Simulation summary

* bulk solid CoCl2 (R-3m), etch reaction CoCl2(s) + 2 HI(g) → CoI2(g) + 2 HCl(g): rev-vdW-DF2//r2SCAN+rVV10 (remark: only r2SCAN+rVV10 has a lab check's verdict) overall reaction energy per atom removed 1.48 eV
* OH-terminated amorphous SiO2 (4.1 OH nm⁻²), reaction [C5H9O2]* + Ru(tmm)(CO)3 → [C5H9O2]Ru(tmm)(CO)2* + CO (Ru(tmm)(CO)3 = tricarbonyl(trimethylenemethane)ruthenium) at a full inhibitor layer of pivalic acid (bound by tBuCOOH + OH* → C5H9O2* + H2O; 2.8 per nm²), surface cell area 1.45 nm²: r2SCAN+rVV10 (remark: an unconfirmed saddle; one patch of a glass that a learned potential made; the slab has a lower form) reacting Ru-O distance at the transition state 2.70 Å, reacting Ru-C distance at the transition state 2.89 Å
* tungsten silicide (WSi2) (I4/mmm), slip by 1/2[1-11] on the (110) plane, slip between atomic layers 2.26 Å apart, 2% in-plane biaxial tension: LDA on r2SCAN geometries (remark: not checked against measurements) unstable stacking fault energy (also relaxed sideways) 1974 mJ/m²
* monoclinic Ga2O3, nearest-neighbor N_{O}–Cl_{O} pair, ground-state configuration in each charge state: r2SCAN (remark: not checked against measurements) relaxation volume (charge 0) 12.6 Å³, slope of the formation energy with tensile biaxial strain in the (001) plane (charge 0) -161 meV/%, slope of the formation energy with tensile strain under uniaxial stress along [100] (charge 0) -42 meV/%
* alpha-Al2O3 (R-3c), N on O's site next to a vacancy of Al, charge -1, spin 1/2, about C1 symmetry, nucleus: Al with 6 O at 1.84 to 1.96 Å, 2.72 Å from the atom with the most spin: HSE06 (remark: the isotropic part lacks core polarization) isotropic ²⁷Al hyperfine coupling a 32.6 MHz, axial ²⁷Al hyperfine coupling b (A∥ = a + 2b) 2.54 MHz
* gas-phase reaction e + Mo(NH3) → Mo⁺ + NH3 + 2e: CCSD(T)//ωB97X-D3(BJ) (remark: not checked against measurements; a ground state's spin is unsure) thermochemical threshold energy at 0 K 7.31 eV
* bare (110) face of tungsten, HfCl4 adsorbed on a full inhibitor layer of 1,3-dimethylimidazol-2-ylidene (bound by IMe → C5H7N2* + ½ H2; 3.4 per nm²), 1.48 nm² periodic slab, gas held at 10 Pa: transition-state theory on optB88-vdW//r2SCAN+rVV10 (remark: not checked against measurements; with estimated vibrations) log10 of the equilibrium fractional coverage by the intact molecule, ignoring reactions (250 °C) -7.8
* wurtzite BeO (P63mc), Li on Be's site, charge -1, no free-carrier scattering, 1e20 defects/cm³, averaged over directions: r2SCAN + T-matrix and Boltzmann transport (remark: this method missed its lab check on dopants that give free carriers) lattice thermal conductivity at 300 K (with only the defect's mass change) 350 W/(m K)
* OH-terminated amorphous Ta2O5 (4.7 OH nm⁻²), reaction C4H10O3P* + H2O → BuPO3H2 + OH* at a full inhibitor layer of butylphosphonic acid (bound by BuPO3H2 + OH* → PC4H10O3* + H2O; 4.7 per nm²), 1.27 nm² periodic slab, gas held at 10 Pa: transition-state theory on optB88-vdW//r2SCAN+rVV10 (remark: r2SCAN+rVV10 missed its lab check on layers' densities and losses; a higher saddle may lie on the way; no saddle was found; one patch of a glass that a learned potential made; the barrier from the intact adsorbed state is unknown; the reference surface relaxed to a lower form; the slab has a lower form) log10 of the reaction probability per collision (250 °C) -9.5
* substrate-free Hf0.5Zr0.5O2 film 6 cation layers thick, cut parallel to the (010) plane of the monoclinic P21/c crystal, Hf planes alternating with Zr planes, HCl coverage: 1 per 27 Å² cell on each face: HSE06 on r2SCAN+rVV10 geometries (remark: this method missed its lab check; sensitive to the arrangement of H; the k-mesh can miss a band edge) ionisation energy (from the bulk band edge, face with the higher vacuum level) 9.11 eV, ionisation energy (from the bulk band edge, face with the lower vacuum level) 9.06 eV
* an isolated pair of neutral Ne and Ag atoms, lowest electronic state found, relative to the separate atoms: scalar-relativistic ωB97M-V (remark: not checked against measurements) interaction energy (1.1 Å apart) 51.24 eV, interaction energy (1.2 Å apart) 32.72 eV, interaction energy (1.3 Å apart) 20.86 eV, interaction energy (1.4 Å apart) 13.35 eV, interaction energy (1.5 Å apart) 8.603 eV, interaction energy (1.6 Å apart) 5.597 eV
* interstitial O2 molecule in amorphous In-Ga-Zn oxide (In:Ga:Zn = 2:1:1), cavity-adjacent site, triplet η¹-O2 on Zn when q = 0, r(Zn–O) = 2.43 Å, terminal O not metal-coordinated, EC − EF = 0, relative to O2(g): HSE06 (remark: a learned potential made the glass; not checked against measurements, and a related check on crystals missed; without dispersion; one site in one model) formation energy (charge 0) 0.47 eV, formation energy (charge -1) 0.36 eV, formation energy (charge -2) -0.48 eV
* C2H4 on defective single-layer MoS2 (unsupported), with 1 in 16 S sites of the top S layer vacant, associative (non-dissociative) adsorption at 0.72 nm⁻²: RPBE-D3//r2SCAN+rVV10 (remark: not checked against measurements) adsorption energy (negative if bound) -0.28 eV
* clean AlN(10-10), surface N atom (bonded to 2 Al, and to W of the adsorbate; 0.2 Å above the adsorbate-free surface's top heavy atom; one of 2 alike) beside reacted WF6 (split into F4W (on Al and N) and 2 × F (on Al)), adsorbed at a surface density of 1.08 × 10¹⁴ per cm²: r2SCAN on r2SCAN+rVV10 geometries (remark: other products may be lower) Bader charge of N (ground state) -1.70 e, Bader charge of N (with the core hole, counting its charge) -1.39 e
* complex of NbHF4 with AlH2F formed when NbF5 and AlH3 exchange ligands in the gas phase, spin-zero state: ωB97M-V//ωB97X-D3(BJ) (remark: not checked against measurements) enthalpy at 298 K relative to the separated reactants -146.3 kJ/mol
* gaseous BH(NH2)2, name: diaminoborane: PBE0-D3(BJ)//ωB97X-D3(BJ) (remark: not checked against measurements) adiabatic ionization energy 9.14 eV
* Pb2ZrTiO6 (R3m), Si on Pb's site, on the 3a site with 9 O neighbours at a mean 2.77 Å: r2SCAN Bader charge of the Si atom (defect charge +2) 3.29 e, Bader charge of the Si atom (defect charge 0) 1.76 e
* clean NiAl(110), As atom (bonded to 3 H, and to Ni of the surface) of intact adsorbed AsH3, adsorbed at a surface density of 1.08 × 10¹⁴ per cm²: PBEsol ΔSCF on r2SCAN+rVV10 geometries (remark: its lab check passed, but had no case like this; its calibration, in a metal, may not carry over; at best metastable, as a reacted form is lower) core-level As 3d5/2 binding energy (from the Fermi level, calibrated to one measured line) 42.55 eV
* gaseous NbMe3, name: trimethylniobium: B2GP-PLYP-D3(BJ)//ωB97X-D3(BJ) (remark: not checked against measurements) vertical ionization energy 6.88 eV, adiabatic ionization energy 6.33 eV, vertical electron affinity 0.38 eV, adiabatic electron affinity 0.66 eV, anion vertical detachment energy 0.88 eV
* pair of bare Ru(0001) and, as its reference, amorphous HfO2 with 6.7 OH/nm², initial uptake of trichloro(cyclopentadienyl)hafnium after the inhibitor (dimethylamino)trimethylsilane (100 Pa; a full layer wherever it stays), precursor gas at 10 Pa: transition-state theory on optB88-vdW//r2SCAN+rVV10 (no better than guessing on published processes) (remark: r2SCAN+rVV10 missed its lab check on sticking probabilities; first steps on ideal surfaces, not a film's selectivity; one patch of a glass that a learned potential made; the limits are for a further step that takes 1 s or no time; this approach missed its lab check on selectivity; uptake on HfO2 is rough; uptake on Ru(0001) is rough) lower limit of log10 of the uptake rate on Ru(0001) over that on HfO2 (150 °C) -1.7, lower limit of log10 of the uptake rate on Ru(0001) over that on HfO2 (250 °C) -1.7, upper limit of log10 of the uptake rate on Ru(0001) over that on HfO2 (150 °C) 0.4, upper limit of log10 of the uptake rate on Ru(0001) over that on HfO2 (250 °C) 0.3
* freestanding HfO2 membrane with (001) faces and 6 cation layers, derived from the polar oIII polymorph (Pca2_1), polar axis c, with 2 × (O added as a peroxide) on each face per 26 Å² cell, faces named by its polarization as cut: r2SCAN+rVV10 (remark: not checked against measurements; the film left that phase as it relaxed, and what it became depends on the search; rough, as the bare film leaves this phase) energy change from the bare film (per O added as a peroxide, taking up O2, negative if favorable) 0.261 eV
* interstitial H in a non-crystalline In-Ga-Zn mixed oxide (In:Ga:Zn = 1:1:2 by moles of metal): HISS (remark: a learned potential made the glass; not checked against measurements) standard deviation over sites of the lowest single-hop barrier (charge +1, the proton moves to another O) 0.27 eV
* Si–O bond cleavage by aqueous OH⁻ at SiF2-O in the SiF2O(SiH2O)2 ring (a cluster model of strained SiO2), microsolvated by 3 extra waters, 1 mol/L etchant, associative route: ωB97M-V/SMD//B3LYP-D4 (remark: this method missed its lab check; the change with temperature is unreliable) Gibbs energy barrier at 80 °C (largest rise from the reactants or any minimum reached first) 38.8 kJ/mol, log10 of the Eyring rate per bond in s⁻¹ (80 °C, 1 mol/L of etchant) 7.1
* amorphous Si3N4 with 4.3 NH2 and 4.3 NH per nm², tricarbonyl(trimethylenemethane)ruthenium adsorbed on a full inhibitor layer of CF3COOH (bound by CF3COOH + NH2* → C2O2F3* + NH3; 3.4 per nm²), 1.16 nm² cell: HSE06-D3(BJ)//r2SCAN+rVV10 (remark: not checked against measurements; one patch of a glass that a learned potential made; the slab has a lower form) molecular adsorption energy (negative if bound) -0.44 eV